| Formula | Symmetry | Case | Method | Remark | Result | expt. |
|---|---|---|---|---|---|---|
| SrCd2S3 | Cmmm, orthorhombic | - | GGA-PBE | - | electronic density of states near the Fermi level (within about 0.2 eV) 0.129 states/eV per atom | - |
| indium | I-43d, cubic | -1% isotropic strain within the (001) plane | GGA-PBEsol | doubtful: the k-mesh, or the interpolation on it, may be too coarse | electronic density of states near the Fermi level (within about 0.2 eV) 0.491 states/eV per atom | - |
| VWS2Se2 | - | sheet | GGA-PBE | - | electronic density of states near the Fermi level (within about 0.2 eV) 0.582 states/eV per atom | - |
| WVS4 | P-6m2, hexagonal | +4.5% [0001]/[11-20] shear strain | GGA-PBEsol | - | electronic density of states near the Fermi level (within about 0.2 eV) 0.421 states/eV per atom; spin polarization ratio near the Fermi energy -22.65 %; largest on-site spin moment 0.412 Bohr magnetons | - |
| vanadium nitride | P63/mmc, hexagonal | - | GGA-PBE | - | electronic density of states near the Fermi level (within about 0.2 eV) 0.387 states/eV per atom; mean Fermi velocity ⟨v_F⟩ 2.725 10⁵ m/s | - |
| ZrW2 | Fd-3m | +1.2% uniaxial strain along [111] | PW91 | - | electronic density of states near the Fermi level (within about 0.2 eV) 0.470 states/eV per atom; strain energy per atom 1.977 meV per atom; uniaxial stress (+ tensile, − compressive) 2.891 GPa | - |
| TaWO4 | Cmmm | - | LAK | - | electronic density of states near the Fermi level (within about 0.2 eV) 0.426 states/eV per atom | - |
| Ca2Mg2HfScGe4 | Amm2, orthorhombic | - | GGA-PBEsol | - | electronic density of states near the Fermi level (within about 0.2 eV) 0.365 states/eV per atom | - |
| RuZrTiN3 | P3m1, trigonal | - | LAK | - | electronic density of states near the Fermi level (within about 0.2 eV) 0.372 states/eV per atom | - |
| B2 CoFe | Pm-3m, cubic | - | GGA-PBEsol | doubtful | electronic density of states near the Fermi level (within about 0.2 eV) 0.761 states/eV per atom; spin polarization ratio near the Fermi energy -58.29 % | - |
| BaCoOSe | Cmcm, orthorhombic | +2.4% isotropic strain within the (001) plane | GGA-PBE | - | electronic density of states near the Fermi level (within about 0.2 eV) 0.506 states/eV per atom; spin polarization ratio near the Fermi energy -84.60 %; largest on-site spin moment 2.175 Bohr magnetons | - |
| TiMoRh3Co3 | P4mm, tetragonal | +0.8% isotropic strain within the (001) plane | LDA | - | electronic density of states near the Fermi level (within about 0.2 eV) 0.855 states/eV per atom | - |
| Si5C | P3m1, trigonal | - | LDA | - | electronic density of states near the Fermi level (within about 0.2 eV) 0.132 states/eV per atom | - |
| niobium | Im-3m, cubic | - | GGA-PBE | - | electronic density of states near the Fermi level (within about 0.2 eV) 1.526 states/eV per atom; mean Fermi velocity ⟨v_F⟩ 5.570 10⁵ m/s | - |
| CoPd | P-6m2 | +2.4% uniaxial strain along [11-20], other dimensions held | RPBE | - | electronic density of states near the Fermi level (within about 0.2 eV) 1.022 states/eV per atom; mean Fermi velocity ⟨v_F⟩ 3.306 10⁵ m/s; spin polarization ratio near the Fermi energy -73.59 %; largest on-site spin moment 1.981 Bohr magnetons | unstrained CoPd (phase not stated): ordered moment 2 μB (for Co, neutron diffraction) |
| AuCu2Sn | Pmmn, orthorhombic | +1.12% [001]/[010] shear strain | r²SCAN | - | electronic density of states near the Fermi level (within about 0.2 eV) 0.249 states/eV per atom; strain energy per atom 0.098 meV per atom; shear component of the stress tensor 0.203 GPa | - |
| BaSrRu2O6 | Imm2 | - | GGA-PBEsol | - | electronic density of states near the Fermi level (within about 0.2 eV) 0.477 states/eV per atom; spin polarization ratio near the Fermi energy -12.54 %; largest on-site spin moment 0.919 Bohr magnetons | - |
| Ce2CoAgIn | Pmc21, orthorhombic | +1% isotropic strain within the (100) plane | GGA-PBE | - | electronic density of states near the Fermi level (within about 0.2 eV) 1.879 states/eV per atom; largest on-site spin moment 0.168 Bohr magnetons; strain energy per atom 0.979 meV per atom; average in-plane stress (σ_xx + σ_yy)/2 (tensile > 0) 0.778 GPa | - |
| LiCaAgAl | F-43m, cubic | - | GGA-PBE | - | electronic density of states near the Fermi level (within about 0.2 eV) 0.576 states/eV per atom; mean Fermi velocity ⟨v_F⟩ 4.629 10⁵ m/s | - |
| HfNiGe2 | Pmc21 | +1% biaxial strain in the (001) plane | RPBE | - | electronic density of states near the Fermi level (within about 0.2 eV) 0.559 states/eV per atom | - |
| NbRh | Pmma, orthorhombic | - | GGA-PBEsol | - | electronic density of states near the Fermi level (within about 0.2 eV) 1.023 states/eV per atom; mean Fermi velocity ⟨v_F⟩ 4.025 10⁵ m/s | - |
| Ag2Cu3AuSn2 | Pm | -0.5% biaxial strain in the (001) plane | GGA-PBE | - | electronic density of states near the Fermi level (within about 0.2 eV) 0.283 states/eV per atom; strain energy per atom 0.369 meV per atom; average in-plane stress (σ_xx + σ_yy)/2 (tensile > 0) -0.662 GPa | - |
| Ti2Fe4PbC | R-3m, rhombohedral | - | GGA-PBE | - | electronic density of states near the Fermi level (within about 0.2 eV) 0.912 states/eV per atom; spin polarization ratio near the Fermi energy -37.20 %; largest on-site spin moment 0.972 Bohr magnetons | - |
| CoNiO4 | - | two-dimensional structure, uniaxially strained by +2% along a shortest lattice vector, transverse dimensions unchanged | GGA-PBE | - | electronic density of states near the Fermi level (within about 0.2 eV) 0.429 states/eV per atom; spin polarization ratio near the Fermi energy -92.35 %; largest on-site spin moment 0.765 Bohr magnetons | - |
| VW4C5 | P-6m2 | - | GGA-PBEsol | - | electronic density of states near the Fermi level (within about 0.2 eV) 0.318 states/eV per atom | - |
| Ru2IrNi2Al5 | P4mm, tetragonal | +1.5% isotropic strain within the (001) plane | GGA-PBEsol | - | electronic density of states near the Fermi level (within about 0.2 eV) 0.458 states/eV per atom; strain energy per atom 6.143 meV per atom; average in-plane stress (σ_xx + σ_yy)/2 (tensile > 0) 5.262 GPa | - |
| A15 vanadium-gallium | - | +3.6% [001]/[110] shear strain | GGA-PBE | - | electronic density of states near the Fermi level (within about 0.2 eV) 1.770 states/eV per atom; spin polarization ratio near the Fermi energy -3.38 %; largest on-site spin moment 0.148 Bohr magnetons; strain energy per atom 0.769 meV per atom; shear component of the stress tensor 0.517 GPa | - |
| TiTa | P-6m2 | - | GGA-PBEsol | - | electronic density of states near the Fermi level (within about 0.2 eV) 1.443 states/eV per atom; mean Fermi velocity ⟨v_F⟩ 3.287 10⁵ m/s | - |
| TiNiCuAl | P4mm, tetragonal | -1.2% isotropic strain within the (001) plane | GGA-PBE | doubtful | electronic density of states near the Fermi level (within about 0.2 eV) 0.796 states/eV per atom; largest on-site spin moment 0.363 Bohr magnetons; strain energy per atom 1.960 meV per atom | - |
| Cr6RuIrN2 | P4/mmm, tetragonal | +3% isotropic strain within the (001) plane | GGA-PBE | - | electronic density of states near the Fermi level (within about 0.2 eV) 1.356 states/eV per atom; strain energy per atom 34.04 meV per atom; average in-plane stress (σ_xx + σ_yy)/2 (tensile > 0) 15.78 GPa | - |
| ordered Sn0.5Si1.5GeC | Pm, monoclinic | - | GGA-PBEsol | - | electronic density of states near the Fermi level (within about 0.2 eV) 0.255 states/eV per atom | - |
| AlVGeN | P-6m2 | at 1.5 GPa | LDA | doubtful | electronic density of states near the Fermi level (within about 0.2 eV) 0.645 states/eV per atom | - |